Calculated properties

According to N12-SX, CsPbGaCl6 [No. 149] has a calculated Eg of 4.6 eV.
According to r2SCAN+rVV10, SrNiRuGe2 [No. 119] has a heat of formation of -0.5 eV atom⁻¹.
At the r2SCAN level, CaPtP [P-6m2] shows a heat of formation of -1.3 eV atom⁻¹.
At the rSCAN level, Mg2RuSn [No. 194] (lattice parameters set to Mg2RuGa values) shows an average DOS within approximately ±0.2 eV of the Fermi level of 0.524 states/eV per atom.
According to Stillinger-Weber (force field), HgZn3SeTe3 [No. 160] (remark: without LO-TO splitting) has a highest-frequency Γ mode without LO–TO splitting of 302 cm-1.
According to PET-MAD-S 1.6 (machine-learned potential), Cs2MgI2Cl2 [No. 139] (-1.5% uniaxial deformation along [100]) has an E_strain of 0.593 meV per atom and a uniaxial stress (tension positive) of -0.350 GPa.
According to HSE06, Ga2SbS [No. 12] has a calculated Eg of 0.0 eV.
At the mBJ level, RbMg4PAs2 [No. 123] (remark: doubtful) shows a me* of 0.42 mₑ.
According to PBEsol, Sc3As2S [No. 164] has a bulk elastic modulus of 96 GPa.
At the SevenNet-0 (machine-learned potential) level, CaSbO2Cl [No. 11] shows a lowest zone-center optical phonon frequency (negative if imaginary) of 73.32 cm-1.
At the r2SCAN level, Cs2LiTlCl6 [Fm-3m] (+1.5% biaxial strain in the (001) plane) shows a volume of 29 Å³/atom.
At the HSE06 level, Lu2Sc3In2N7 [No. 160] shows a calculated Eg of 1.6 eV.
According to r2SCAN+SOC, CaIn2Bi [C2/m] has an average DOS within approximately ±0.4 eV of the Fermi level of 0.421 states/eV per atom.
At the r2SCAN level, CaIn2O4 [No. 227] (lattice parameters set to CaY2O4 values) shows an average nearest-neighbor distance of 2.272 angstrom and a mean bond length between the In site and its 6 nearest neighbours of 2.261 angstrom.
At the PBEsol level, TaVCr4Ga2 [No. 139] (remark: doubtful) shows an average DOS within approximately ±0.2 eV of the Fermi level of 1.048 states/eV per atom, a spin polarisation of the electronic states near the Fermi level of 39.08 %, a G_VRH of 93.37 GPa, a polycrystalline Young's modulus (Hill) of 238.4 GPa, a c11 of 249.4 GPa and a c12 of 120.6 GPa.
According to PET-MAD-S 1.6 (machine-learned potential), AgCu2I4 [No. 111] (+2.4% biaxial (001) strain at constant perpendicular cell length) has a lowest zone-center optical phonon frequency (negative if imaginary) of 42.70 cm-1.